{"formula": "third transition state in the aqueous cleavage of the Si-O bond of SiF3-OSiH3 (a cluster model of SiO2) by HF with acetic acid", "case": "3 further explicit waters, etchant at 1 mol/L, its parts already together, associative path; at this point: Si-O breaks", "xc": "B3LYP-D4/C-PCM", "length of the Si–O bond to the leaving group [angstrom]": 3.064, "abs(ν_imag) [cm^-1]": 69}
{"formula": "gas-phase AsO₂F fragmenting into AsO₂ and atomic fluorine", "xc": "ωB97M-V//ωB97X-D3(BJ)", "remark": "not checked against measurements", "D_0 [eV]": 3.81}
{"formula": "NH₂/H-terminated Si(100)-(2×1) (one of each per dimer, all NH₂ on the same side of the dimer row)", "case": "band of the Hf-N stretch of NH bonded to Hf and Si (mixed with the skeletal bend at Si bonded to N and three Si; one mode per cell) at the reacting site after the step N-H* + HfCl4 → N-HfCl3* + HCl, cell area 1.2 nm²", "xc": "rev-vdW-DF2", "remark": "the product may have lower forms", "average length of the bonds undergoing the stretching vibration [angstrom]": 2.008}
{"formula": "the aqueous cleavage of the Si-N bond of Si(NH2)2F-NH2 (a cluster model of silicon nitride) by water (helped by H3PO4)", "case": "3 further explicit waters, etchant at 1 mol/L, associative path", "xc": "PBE0-D3(BJ)/SMD//B3LYP-D4", "remark": "this method missed its lab check; ωB97M-V's Si-N barriers are far below those from measured etch rates", "free energy of activation ΔG_act (25 °C, max. rise from reactants or any prior minimum, even off-path) [kJ mol⁻¹]": 96.7, "decadic logarithm of the Eyring–Polanyi rate per bond in s⁻¹ at 25 °C with etchant at 1 mol dm⁻³": -4.2}
{"formula": "2×1 reconstruction of the Si₀.₅Ge₀.₅ (100) surface terminated with one chlorine per dimerized atom", "case": "reaction Cl* + SiH2Cl2 → H* + SiHCl3, 1.22 nm² supercell, gas pressure 10 Pa", "xc": "transition-state theory on ωB97M-V//r²SCAN+rVV10", "remark": "r2SCAN+rVV10 missed its lab check on sticking probabilities; one random arrangement of the alloy", "log10 of the net rate per site in s⁻¹ at 150 °C, for this reaction in the absence of competing ones": -14.0, "log10 of the net rate per site in s⁻¹ at 250 °C, for this reaction in the absence of competing ones": -11.3, "log10 of the net rate per site in s⁻¹ at 350 °C, for this reaction in the absence of competing ones": -9.5, "log10 of the net rate per site in s⁻¹ at 450 °C, for this reaction in the absence of competing ones": -8.1}
{"formula": "amorphous In-Ga-Zn oxide (In:Ga:Zn = 1:3:2)", "case": "Ga atom (bonded to 5 O at 1.83 to 2.08 Å), defect-free, quenched sample 3", "xc": "LAK on r²SCAN geometries", "remark": "such values missed their lab check; a learned potential made the glass", "⁷¹Ga quadrupole coupling C_Q (eQV_zz/h) [MHz]": -24.8}
{"formula": "the gas-phase ligand exchange Ni(CH2CHCH2)Cp + AlH(CH3)2 → NiHCp + Al(CH2CHCH2)(CH3)2", "xc": "ωB97X-D3(BJ)", "entropy of reaction at 298 K and 1 bar [J/(mol K)]": 34.1, "zero-point energy correction to the reaction enthalpy [kJ mol⁻¹]": -3.5}
{"formula": "LaAlO₃ perovskite", "case": "(110) film at -2% biaxial strain, space group Imma, pseudocubic axes a ≤ b", "xc": "PBEsol", "remark": "not checked against measurements", "unit-cell dimension a [angstrom]": 3.769, "unit-cell edge length b [angstrom]": 3.769, "unit-cell edge length c [angstrom]": 3.704, "V_f.u. [Å3]": 52.58, "average bond angle at anions shared by neighboring octahedra [degrees]": 168.2, "maximum deviation of the cell angles from 90° [degrees]": 2.0}
{"formula": "MoN(CO)2 adsorbed on Mo(110)", "xc": "r²SCAN+rVV10//rev-vdW-DF2", "remark": "the same calculation in rev-vdW-DF2 missed its lab check", "formation energy referenced to solid Mo and gas-phase CH₄, H₂O, NH₃ and H₂ [eV]": 1.16}
{"formula": "adsorbed layer of Mo atoms on Si-terminated tetragonal MoSi₂(112)", "case": "surface cell area 1.24 nm²", "xc": "r²SCAN+rVV10//rev-vdW-DF2", "remark": "not checked against measurements; the surface itself rearranges; at best metastable in rev-vdW-DF2; lies above a mixture of thinner and denser layers in rev-vdW-DF2; may be far too high, as forms that rebuild the surface were set aside", "adsorbate formation energy averaged over the layer, 12.9 nm⁻², taking Mo(s) as the zero of energy for Mo [eV]": 0.68}
{"formula": "the Si-terminated fluorite NiSi2(111) / 7 atomic planes of Ta-terminated rock-salt TaN(111) / Si-terminated fluorite NiSi2(111) junction", "case": "listed from the bottom up, matched at 3:4:3 surface cells, strained by up to 3%, each crystal's close-packed rows turned from the last one's by 30° then 30°, the two leads aligned", "xc": "LAK + Landauer transport", "remark": "the same calculation in r2SCAN missed its lab check on sharp joins of pure metals; an idealized interface", "resistance-area product [fΩ m²]": 5.44, "mean electron reflectance [%]": 77.0, "areal Landauer conductance [×10¹⁵ S/m²]": 0.1415}
{"formula": "β-Si₃N₄(0001) with 6.0 NH₂ and 6.0 NH per nm², in which Cl has replaced 4.0 NH₂ per nm²", "case": "1.50 nm² surface cell", "xc": "r²SCAN+rVV10", "n_bb,broken per simulation cell": 0.0}